step in which adsorbed cyclo[C(CH₃)(SiI₃)CHCHCHCH] gives up I to the Si-terminated ZrSi₂(021) surface (axes c < a < b), leaving cyclo[C(CH₃)(SiI₂)CHCHCHCH]* by optB88-vdW//rev-vdW-DF2 (remark: the same calculation in rev-vdW-DF2 missed its lab check) -> activation energy (E_a) relative to the adsorbed reactant state 0.24 eV, apparent activation energy relative to the gas-phase reactant -1.07 eV
the reaction cyclo[CH2CH2CH2CHCH2CH2CHCH]* → cod* + H* on Al/Cu-terminated η2-CuAl(001) (axes b < c < a), cod: 1,5-cyclooctadiene by optB88-vdW//rev-vdW-DF2 (remark: the same calculation in rev-vdW-DF2 missed its lab check) -> activation energy (E_a) relative to the adsorbed reactant state 1.55 eV
reaction AlH3(N(CH3)3)* → AlH2(N(CH3)3)* + H* on Al-terminated RuAl(100) precovered with 1.9 dmbd per nm², 1.61 nm² cell, dmbd: 2,3-dimethylbutadiene by rev-vdW-DF2 (remark: this method missed its lab check on clean surfaces' barriers) -> activation energy (E_a) relative to the adsorbed reactant state 1.14 eV, apparent activation energy relative to the gas-phase reactant -0.90 eV
HCOOH(ads) → COOH(ads) + H(ads) on Mo(110) at an I precoverage of 5.3 nm⁻², supercell area of 1.12 nm² by RPBE//rev-vdW-DF2 (remark: the barrier may be too high, as the path starts above the reactants' lowest state; the layer rearranges into a higher form than its reference, and a lower one may exist; the reactant is unbound in this method, so this means little) -> activation energy (E_a) relative to the adsorbed reactant state 0.23 eV
the reaction HCOOH* → HCOO* + H* on Ir(211) precovered with 1.6 acac per nm², 1.82 nm² cell, acac: acetylacetonate by optB88-vdW//rev-vdW-DF2 (remark: the same calculation in rev-vdW-DF2 missed its lab check on clean surfaces' barriers; the layer rearranges into a lower form than its reference; the layer has a lower arrangement that the search missed; counts from the reactant's rearranged layer; the top may be too high, as its layer is in a higher form than the reactant's; the search may have missed a lower arrangement of the layer) -> activation energy (E_a) relative to the adsorbed reactant state 0.30 eV, E_a of the reverse step, with the products adsorbed apart as the reference 1.53 eV
MoSi₂(110) surface step CH₃CH₂CHC(a) → CH₃CHCHC(a) + H(a) (tetragonal phase, Mo/Si-terminated) by r²SCAN+rVV10//rev-vdW-DF2 (remark: the same calculation in rev-vdW-DF2 missed its lab check) -> activation energy (E_a) relative to the adsorbed reactant state 0.57 eV
surface reaction CHCC_ads → CHC_ads + C_ads at the Hf/N-terminated (100) surface of HfN by r²SCAN+rVV10//rev-vdW-DF2 (remark: the same calculation in rev-vdW-DF2 missed its lab check; the barrier may be too low, as DFT didn't follow the whole path; a much lower path may exist) -> activation energy (E_a) relative to the adsorbed reactant state 2.06 eV
reaction Ru(cymene)(tmm)* → Ru(tmm)* + cymene* on Ru(0001) precovered with 5.0 H per nm², 1.59 nm² cell, cymene: p-cymene, tmm: trimethylenemethane by r²SCAN+rVV10//rev-vdW-DF2 (remark: the same calculation in rev-vdW-DF2 missed its lab check on clean surfaces' barriers; the search may have missed a lower arrangement of the layer; the saddle is mainly another motion than the bond's breaking) -> activation energy (E_a) relative to the adsorbed reactant state 0.89 eV
splitting of surface-bound SiH₄ into adsorbed SiH₃ and one hydrogen adatom on the silicon-terminated (111) face of NiSi₂ precovered with 15.6 nickel atoms per square nanometer, supercell area of 1.15 nm² by rev-vdW-DF2 (remark: this method missed its lab check on clean surfaces' barriers) -> activation energy (E_a) relative to the adsorbed reactant state 0.10 eV, E_a of the reverse step, with the products adsorbed apart as the reference 0.27 eV, apparent activation energy relative to the gas-phase reactant -1.48 eV
the reaction Rh(Me-amd)(CO)2* → Rh(CH3NC(CH3)NCH2)(CO)2* + H* on Rh(111) precovered with 5.1 C2H5 per nm², 1.57 nm² cell, Me-amd: N,N'-dimethylacetamidinate by rev-vdW-DF2 (remark: this method missed its lab check on clean surfaces' barriers; a ligand is bound by another atom than usual) -> activation energy (E_a) relative to the adsorbed reactant state 1.07 eV
the reaction SiCl4* → SiCl3* + Cl* on Si-terminated C54-TiSi2(111) precovered with 3.7 N(CH3)2 per nm², 1.36 nm² cell by RPBE//rev-vdW-DF2 (remark: the barrier may be too high, as the path starts above the reactants' lowest state; the reactant is unbound in this method, so this means little) -> activation energy (E_a) relative to the adsorbed reactant state 2.13 eV
AlH₂(Me-amd)* → AlH₂* + Me-amd* over Cu(111), Me-amd: N,N'-dimethylacetamidinate by RPBE//rev-vdW-DF2 (remark: DFT didn't follow the whole path; the reactant is unbound in this method, so this means little) -> activation energy (E_a) relative to the adsorbed reactant state 0.61 eV
elementary step SiHCl₃* → SiCl₃* + H* on the Ni/Si-terminated NiSi(111) surface precovered by 1.9 Me-amd nm⁻², 1.54 nm² cell, Me-amd: N,N'-dimethylacetamidinate by r²SCAN+rVV10//rev-vdW-DF2 (remark: the same calculation in rev-vdW-DF2 missed its lab check on clean surfaces' barriers; the layer rearranges into a higher form than its reference, and a lower one may exist; the search may have missed a lower arrangement of the layer) -> activation energy (E_a) relative to the adsorbed reactant state 0.63 eV
the reaction P(CH3)3* → P(CH3)2* + CH3* on Al/Cu-terminated θ-CuAl2(101) by rev-vdW-DF2 (remark: this method missed its lab check) -> activation energy (E_a) relative to the adsorbed reactant state 1.80 eV, apparent activation energy relative to the gas-phase reactant 0.58 eV
splitting of surface-bound Si₃H₈ into adsorbed SiH₃SiHSiH₃ and one hydrogen adatom on the silicon-terminated (110) face of Mo₃Si precovered with 8.9 chlorine atoms per square nanometer, supercell area of 1.35 nm² by RPBE//rev-vdW-DF2 (remark: the saddle has no imaginary mode on a rigid slab; the layer rearranges into a higher form than its reference, and a lower one may exist; the barrier may be too low, as DFT didn't follow the whole path; the saddle is mainly another motion than the bond's breaking; the reactant is unbound in this method, so this means little) -> activation energy (E_a) relative to the adsorbed reactant state 3.74 eV
the reaction SiF3N(CH3)2* → SiF2N(CH3)2* + F* on Si-terminated Mo5Si3(110) by optB88-vdW//rev-vdW-DF2 (remark: the same calculation in rev-vdW-DF2 missed its lab check) -> activation energy (E_a) relative to the adsorbed reactant state 0.79 eV, apparent activation energy relative to the gas-phase reactant 0.19 eV
the reaction AlCl3* → AlCl2* + Cl* on Al/Rh-terminated RhAl(110) precovered with 3.0 CH2CHCH2 per nm², 1.01 nm² cell by rev-vdW-DF2 (remark: this method missed its lab check on clean surfaces' barriers) -> activation energy (E_a) relative to the adsorbed reactant state 0.74 eV, apparent activation energy relative to the gas-phase reactant -1.56 eV
the reaction CH2N* → CH2* + N* on Al-terminated D023-ZrAl3(110) by r²SCAN+rVV10//rev-vdW-DF2 (remark: the same calculation in rev-vdW-DF2 missed its lab check) -> activation energy (E_a) relative to the adsorbed reactant state 1.43 eV
reaction Si₂Cl₆* → SiCl₂SiCl₃* + Cl* on Si-terminated IrSi(011) (axes b < a < c) precovered with 10.2 P per nm², supercell area of 1.57 nm² by rev-vdW-DF2 (remark: this method missed its lab check on clean surfaces' barriers; the saddle has no imaginary mode on a rigid slab; DFT didn't follow the whole path) -> activation energy (E_a) relative to the adsorbed reactant state 0.63 eV, apparent activation energy relative to the gas-phase reactant 0.07 eV
the reaction AlH(CH3)2* → Al(CH3)2* + H* on Al/Ni-terminated NiAl(110) precovered with 7.5 CH3 per nm², 0.94 nm² cell by r²SCAN+rVV10//rev-vdW-DF2 (remark: the same calculation in rev-vdW-DF2 missed its lab check on clean surfaces' barriers; the layer rearranges into a lower form than its reference; an adsorbed state may be short-lived; the layer has a lower arrangement that the search missed; counts from the reactant's rearranged layer; the top may be too high, as its layer is in a higher form than the reactant's) -> activation energy (E_a) relative to the adsorbed reactant state 0.24 eV